{"formula": "NaAg3ZrSeS3", "sg": "R3m", "xc": "DFT-HSE06", "Debye temperature Θ_D from the average sound velocity [K]": 197.5}
{"formula": "CuCo2Te4", "sg": "I41/amd", "xc": "r2SCAN+rVV10", "density of states N(E) averaged over approximately E_F ± 0.4 eV [states/eV per atom]": 0.337}
{"formula": "SrZnO2", "sg": "Pna21", "case": "H substituting for O (site 1 of 2), 1 in 16", "xc": "DFT-PBEsol", "remark": "doubtful: the cells may differ in a second way, such as a distortion that only some of them made, so their differences needn't come from the stated change", "substitutional energy [eV]": 4.29}
{"formula": "wurtzite indium arsenide", "case": "tantalum incorporated on the indium sublattice, 6.25% Ta-doped", "xc": "DFT-PBEsol", "total magnetization of the cell [μ_B]": 1.926, "largest local spin magnetic moment μ_spin [μ_B]": 0.828}
{"formula": "Fe4Rh5Zn", "sg": "P4/mmm", "xc": "DFT-HSE06", "theoretical energy gap [eV]": 0.00}
{"formula": "Pd6CuAs", "sg": "C2/m", "case": "Au substituting for Cu, 1 in 4", "xc": "r2SCAN+SOC", "remark": "doubtful: it includes the strain energy of another functional's geometry", "substitutional energy [eV]": 0.92}
{"formula": "Ti5MoSi2", "sg": "P-4m2", "xc": "PET-MAD-S 1.6 (machine-learned potential)", "ΔE_f [eV atom⁻¹]": -0.51}
{"formula": "Sc2AgAuSn2S8", "sg": "Imm2", "xc": "SOGGA11", "remark": "doubtful: the gap is so narrow that the bands may be inverted", "electron effective mass m* [m_e]": 0.19}